{"compound": "GaAlBSb3", "space_group": "#8", "method": "PBEsol", "lowest optical phonon frequency at Γ (imaginary shown as negative) [1/cm]": 54.34}
{"compound": "CsKMoBr6", "space_group": "F-43m", "method": "PBEsol+DMFT", "largest long-lived d-shell local moment in the paramagnetic state [μB]": 1.880, "highest instantaneous on-site magnetic moment of the d electrons [μB]": 2.333, "quasiparticle mass renormalisation": 3.278}
{"compound": "Pu4As3P", "space_group": "Pm-3m", "method": "optB86b-vdW+SOC", "calculated energy band gap [eV]": 0.0}
{"compound": "RuPdGe2Si2", "space_group": "#166", "method": "WC", "density of states within about 0.2 eV of the Fermi energy [states/eV per atom]": 0.430}